Computed values

According to HSE06 on r2SCAN geometries, an In atom (neighbours O at 2.07, 2.13, 2.13, 2.14 and 2.20 Å; nearest metal In at 3.21 Å; 2.72 Å from the defect) at an O vacancy holding one H (charge 0; as H on metal; the missing O was bonded to 4 In; nearest metals In at 2.1 Å, In at 2.2 Å, In at 2.6 Å, In at 2.7 Å and Ga at 3.6 Å) in amorphous InGaZnO4 of low density (5.53 g/cm³) (remark: a learned potential made the glass; this form is never the stable one in HSE06) has a net s spin on the atom (in its PAW sphere) of -0.001 electrons, a net p spin on the atom (in its PAW sphere) of -0.001 electrons and a net d spin on the atom (in its PAW sphere) of 0.000 electrons.